Calculated properties

compound	symmetry	system	functional	remark	result
Y at the Cu(111)/TiN(111) coincidence interface with N-terminated TiN	-	0.66 nm² of interface per solute atom, surface cell ratio 4:3, relative rotation 30°, residual TiN strain -2.4% / -2.4%	DFT-r2SCAN	not checked against measurements; an idealized interface, with no sites tried inside the TiN; may depend strongly on the coverage; the two sides sheared, so it depends on the coverage	free-surface segregation energy from a substitutional site in bulk Cu (negative if bound) (solute on the Cu fracture surface) -1.73 eV
a-InGaZnO (In:Ga:Zn = 2:1:2)	-	In atom (bonded to 5 O; 2.54 Å from the defect) at interstitial H (charge +1; as a hydroxyl; nearest metals Zn at 2.4 Å, Zn at 2.4 Å, In at 2.5 Å, In at 2.6 Å and Ga at 2.7 Å)	LAK on r²SCAN geometries	such values missed their lab check, which had only other elements; a learned potential made the glass	quadrupole coupling C_Q of ¹¹⁵In 212 MHz
gas-phase dissociative ionization e⁻ + GaMe2(iPr-amd) → GaMe(iPr-amd)⁺ + CH3 + 2 e⁻	-	iPr-amd: N,N'-diisopropylacetamidinato	ωB97M-V//ωB97X-D3(BJ)	not checked against measurements	thermochemical threshold energy at 0 K 8.32 eV
ferroelectric o-phase (Pca21) Hf0.5Zr0.5O2 (001) layer between two grounded O-terminated IrO2 (100) contacts	-	8 cation planes thick, ordered alloy, rutile IrO2 strained to fit the film, abrupt single-domain model, polarization counted from cubic fluorite, with 1/2 N added for each outermost cation at its top interface, polarized toward the top interface, at the interface that the polarization points toward	r²SCAN+rVV10	not checked against measurements; the film reconstructed here	areal density of N-N bonds 1.3 per nm²; shortest length of N-N bonds 1.16 Å; mean length of N-N bonds 1.16 Å
one S atom on free-standing monolayer 1H-MoS2 with O in place of one S of the upper face	-	-	r²SCAN+rVV10	r2SCAN+rVV10 missed the one such barrier measured; bonds of the sheet break open; the guest pulls one of the sheet's atoms from its place; changing places with one of the sheet's atoms may be far easier	energy relative to the free atom (at the transition state for passing through) 3.30 eV; energy relative to an adatom on the pristine sheet (at the transition state for passing through) 5.30 eV
the aqueous oxidation of the Ga-N bond of GaCl2(H2O)-NH2 (a cluster model of GaN) by Br2	-	3 further explicit waters, etchant at 1 mol/L, multistep oxidation	B3LYP-D4/C-PCM	this method missed its lab check; a lower path may exist; rough, as its top isn't a saddle; the metal has fewer neighbors than in many solids, so may react far more easily than its film; the metal may hold too few waters; ωB97M-V's barriers on metals are below measured ones	Gibbs energy rise at 25 °C (between the two points that set ωB97M-V's barrier) 87.3 kJ/mol
amorphous In-Ga-Zn oxide (In:Ga:Zn = 1:1:4)	-	Ga atom (bonded to 4 O; 3.28 Å from the defect) at interstitial H (charge -1; as a hydroxyl; nearest metals Zn at 2.3 Å, Zn at 2.5 Å, Zn at 2.5 Å, Zn at 2.6 Å and Ga at 2.9 Å)	DFT-r2SCAN	such values missed their lab check; a learned potential made the glass; it may ionize in a larger cell; metals trap two of the electrons, and in HSE06 such forms are almost never as stable as charge +1; includes a lasting rearrangement of the glass	quadrupole coupling C_Q of ⁷¹Ga 21.9 MHz; field-gradient asymmetry η 0.67
ordered inverse spinel Zn2SnO4	P4_122, no. 91	Au interstitial	r²SCAN with HSE06 band edges	a lower state may be missing; the guest may have taken a host atom's site; spin-orbit coupling matters here, and is left out; less sure for a partly filled d or f shell; a charge may not be stable; an unsure finite-size correction; the carriers may be the host's own; the host's gap may be too narrow	transition level above valence band (+5/+4) 0.27 eV; transition level below conduction band (+5/+4) 3.00 eV
anosovite-type Ta3N5	-	Ce replacing Ta, Wyckoff 4c, CN = 6 (N), d_avg = 2.08 Å	DFT-r2SCAN	this charge state isn't settled	local moment on the Ce atom (charge +2, in its PAW sphere) 0.00 μB
TiSi	Pnma, no. 62	Zr replacing Ti, rich limits from the elemental reference phases or the onset of spontaneous vacancy formation, neglecting secondary compound phases	RPBE on r²SCAN geometries	not checked against measurements	solution energy (Ti-rich, Zr from bulk Zr) -0.08 eV; solution energy (Si-rich, Zr from bulk Zr) -1.56 eV
wurtzite ZnS doped with 16.7% Mg on the cation sites	-	no applied stress, one quasirandom Zn40Mg8S48 supercell, single-domain homogeneous reversal by way of the h-BN-type structure	DFT (LDA)	the same calculation in r2SCAN+rVV10 missed its lab check; real films switch at far lower fields	intrinsic coercive field from the path's steepest slope (forward) 37.5 MV/cm; intrinsic coercive field from the path's steepest slope (backward) 37.4 MV/cm
Mo3Al	Pm-3n, no. 223	P interstitial, minimum-energy P site, neighbors: 3 Mo and 2 Al, with Mo dislodged from host lattice sites	DFT-r2SCAN	rough, from a coarse k-mesh	relaxation volume 19.5 Å³
bare Mo(100)	-	recoil ejection of Mo from the surface, kick 25° from the outward normal at a random open azimuth to the Mo atom, which has 9 Mo-Mo bonds to the surface and is outermost, 0.79 nm² cell at 0 K	r²SCAN+rVV10 on r²SCAN geometries	the same calculation in r2SCAN missed its lab check on differences between elements' cohesive energies	frozen-atom removal energy (to take neutral Mo far away with every atom frozen) 6.76 eV
gas-phase adduct of YCl3 with CH3OH preceding protonolysis to Y(CH3O)Cl2 and HCl	-	spin multiplicity 1	r²SCAN-D4//ωB97X-D3(BJ)	not checked against measurements	enthalpy at 298 K relative to the separated reactants -128.2 kJ/mol
Ga-Zn-O in the amorphous phase (Ga:Zn at. ratio 1:5)	-	Ga atom (bonded to 5 O; to 4 O without the defect; 3.79 Å from the defect) at an O vacancy holding one H (charge +1; as H on metal; the missing O was bonded to 1 Ga and 3 Zn; nearest metals Ga at 1.8 Å, Zn at 2.0 Å, Zn at 2.5 Å, Zn at 2.7 Å and Ga at 3.2 Å)	LAK on r²SCAN geometries	such values missed their lab check; a learned potential made the glass; the sign means little, as η is near 1	quadrupole coupling C_Q of ⁷¹Ga 8.3 MHz
In-Ga-O in the amorphous phase (In:Ga at. ratio 2:1)	-	O atom (bonded to 4 In; 3.90 Å from the defect) at interstitial H (charge +1; as a hydroxyl; nearest metals In at 2.3 Å, In at 2.5 Å, In at 2.8 Å, In at 2.8 Å and In at 2.8 Å)	DFT-r2SCAN	such values missed their lab check; a learned potential made the glass	quadrupole coupling C_Q of ¹⁷O -3.44 MHz; field-gradient asymmetry η 0.79
LaF3(0001)	-	reaction La* + 3 F* + 3 iPrOH(g) → La vacancy + La(OiPr)3(g) + 3 HF(g) at a top La atom (originally bonded to 9 F), 1.33 nm² cell	r²SCAN+rVV10	this method missed its lab check on which materials etch	overall reaction energy per atom removed 8.24 eV
ferroelectric orthorhombic HfO2	-	Co interstitial	r²SCAN with HSE06 band edges	a lower state may be missing; less sure for a partly filled d or f shell; the host's gap may be too narrow	transition level above valence band (-1/-3) 5.20 eV; transition level below conduction band (-1/-3) 0.89 eV
beta-Si3N4	P6_3/m, no. 176	Mg replacing Si adjacent to P replacing Si, charge +1, spin 1, about C1 symmetry, nucleus: N with 2 Si at 1.72 to 1.74 Å and 1 Mg at 1.98 Å, 3.17 Å from the atom with the most spin	DFT-HSE06	-	isotropic ¹⁴N hyperfine coupling a 10.2 MHz; axial ¹⁴N hyperfine coupling b (A∥ = a + 2b) 16.8 MHz; quadrupole coupling eQVzz/h of ¹⁴N 4.78 MHz; field-gradient asymmetry η 0.64; net spin on the atom (in its Voronoi cell) 0.709 electrons; net s spin on the atom (in its PAW sphere) 0.016 electrons
SiGe (F-43m) at a substitutional Zn doping level of 7.3×10²⁰ cm⁻³ (Ge-site dopant fraction x = 3.12%)	-	ordered alloy phase, periodic dopants in the neutral charge state, undoped r2SCAN lattice vectors, spin-orbit effects omitted	TASK on r²SCAN geometries	not checked against measurements; the mass is rough, as the band is strongly mixed	band velocity relative to the undoped band's (corrected for the array's band folding, at the Fermi surface) 0.96
TDMAH adsorbed on clean Au(111)	-	adsorbed as the whole molecule, 0.86 per square nanometre	r²SCAN+rVV10	this method missed its lab check; the real surface's reconstruction is left out	adsorption energy (negative if bound) -2.01 eV
Ti(CH3)Cl3/SiH3Cl thermal ALD process for TiSi2 on Si-terminated C49 TiSi2(021) (a < c < b setting)	-	doses: 10 Pa for 2 s then 100 Pa for 10 s, with 5 s purges	a mean-field microkinetic model on RPBE//rev-vdW-DF2 (worse than guessing on published processes)	this model missed its lab check; the model has no sink for the precursor's carbon, so any that stays limits growth; no growth of TiSi2; that may be false, as this functional puts deposition too far uphill; not yet steady	net Si growth per cycle (400 °C) -0.0087 atoms/nm²; net Ti growth per cycle (400 °C) 0.00 atoms/nm²
clean GaSb(110)	-	reaction Sn (adatom) + Ga (top layer) → Sn (top layer) + Ga (adatom) (incorporation of an adatom), 1.58 nm² cell	RPBE//r²SCAN+rVV10	not checked against measurements	incorporation energy (negative if favourable) -0.14 eV
SiH2Cl2* dissociation to SiHCl2* + H* on the Ru/Si termination of CsCl-type RuSi(110), O-precovered at 12.3 nm⁻²	-	periodic surface cell of 0.97 square nanometres	RPBE//rev-vdW-DF2	the surface itself rearranges; it may split as it lands; the layer has a lower arrangement that the search missed; the search may have missed a lower arrangement of the layer; may include a further rebuilding of the surface; no saddle, and the path may rise further; the reactant is unbound in this method, so this means little	energy of the proposed path's top above the adsorbed reactant 0.84 eV
Hf(HCl)Cp(NH)Cl2 adsorbed on Hf/N-terminated HfN(100)	-	-	rev-vdW-DF2	an adsorbate's ring lies on the surface, and has nearly left its metal; some starts fell apart, so it may be short-lived	shortest bond from adsorbate Hf to surface N 2.16 Å; shortest bond from adsorbate Hf to surface Hf 3.05 Å; shortest bond from adsorbate C to surface Hf 2.37 Å; shortest bond from adsorbate Cl to surface Hf 2.62 Å; shortest bond from adsorbate N to surface Hf 2.13 Å; longest C-C bond length within the adsorbate 1.49 Å
ZrO2 (polar orthorhombic, No. 29) doped with Ca and Ta on 6.25% and 12.5% of the cation sites respectively	-	σ = 0, one Zr26Ta4Ca2O64 SQS supercell, coherent polarization reversal with polar/spacer layer exchange	r²SCAN+rVV10	not checked against measurements	energy of the reversed state relative to the start, with the dopants left in place 4.3 meV per formula unit; spontaneous polarization (half the charge switched along c) 51.7 μC/cm²
amorphous HfO2/amorphous InGaZnO4 heterostructure	-	In atom (bonded to 5 O at 2.03 to 2.26 Å; 3.2 Å from the defect's centre; 0.2 Å into the amorphous InGaZnO4 from the interface) at an O vacancy (charge +2; 1.9 Å into the amorphous HfO2 from the interface) in a stack	r²SCAN ΔSCF on HSE06 geometries	atoms' shifts narrowly missed their lab check; one small model of the interface; includes a wider rearrangement of the stack; atoms move off their sites; the defect has rebonded away from its first site	core-level In 3d binding-energy shift (relative to the same atom without the defect) 0.12 eV
Pca21-phase HfO2 doped with 6.25% Y and 6.25% Gd (cation-site basis) and containing 3.12% compensating O vacancies (O-site basis)	-	σ = 0, one Hf28Y2Gd2O62 SQS supercell, coherent polarization reversal with polar/spacer layer exchange	r²SCAN+rVV10	-	mean travel of the anions relative to the cations 0.481 Å; effective charge of an anion over its travel -1.96 e
theta-Al2O3	-	Hf replacing Al adjacent to Hf replacing Al, charge +1, spin 1/2, on the Al site with 6 O at a mean 1.93 Å and the Al site with 6 O at a mean 1.93 Å, about Cs symmetry, nucleus: Al with 4 O at 1.74 to 1.75 Å, 3.31 Å from the atom with the most spin	PBEsol on HSE06 geometries	the isotropic part lacks core polarization	isotropic ²⁷Al hyperfine coupling a 13.1 MHz; axial ²⁷Al hyperfine coupling b (A∥ = a + 2b) 0.95 MHz
amorphous TiSi2O6	-	reaction Ti-O + NH3 → Ti-NH2 + H-O of one molecule with one Ti-O bond, at one 1.79 Å bond picked as typical, with the attacked Ti bonded to 4 O, and the leaving O to 1 Si and 1 Ti at an angle of 129° to the bond, at the transition state	r²SCAN+rVV10	a learned potential made the glass; the attacked bond doesn't fully break	Bader charge of the attacked Ti 2.29 e; Bader charge of the leaving O -1.48 e; Bader charge of the molecule's N -1.35 e; Bader charge of the transferred H 0.64 e
adsorbate-free Cu(100) surface	-	ordered monolayer of the thiol C11H22S (R-SH → RS* + ½ H2, R = undec-10-enyl), 3.94 molecules/nm², 1 per cell	BEEF-vdW on rev-vdW-DF2 geometries	not checked against measurements	work function of the uncoated surface 4.73 eV
cubic diamond (C)	-	Ge on a lattice site adjacent to Mg on a lattice site, charge +1, spin 1/2, about Cs symmetry, nucleus: Ge with 4 C at 1.85 to 2.35 Å and 1 Mg at 2.25 Å, part of the defect, 2.45 Å from the atom with the most spin	DD-PBE0 on HSE06 geometries	the isotropic part lacks core polarization	isotropic ⁷³Ge hyperfine coupling a 19.3 MHz; axial ⁷³Ge hyperfine coupling b (A∥ = a + 2b) 1.01 MHz